DFT results

As measured, NaTaO3 (Pnma) has a band gap of 4.0 eV (perovskite, powder, solid-state synthesis at 850 °C) and a density of 7.119 g/cm³ (perovskite type, X-ray cell volume).
Q: What does hybrid DFT (HSE06) give for orthorhombic NaTaO3 [Pnma, no. 62]?
A: The calculated least direct gap is 4.17 eV, the density is 7.12 g/cm³ and the energy above competing phases is -51 meV/atom.

Q: What does hybrid DFT (HSE06) give for Nd4Zr3TiO14 [R-3m, no. 166] (remark: 4f levels left out)?
A: The calculated least direct gap is 4.90 eV and the calculated band gap with spin-orbit coupling is 4.90 eV.

Q: What does hybrid DFT (HSE06) give for GaTaO4 [Pnc2, no. 30]?
A: The calculated least direct gap is 5.23 eV.

Task: estimate the hybrid DFT (HSE06) result for In2TeSe2 [I41md].
Answer: calculated least direct gap 2.20 eV and calculated band gap with spin-orbit coupling 2.02 eV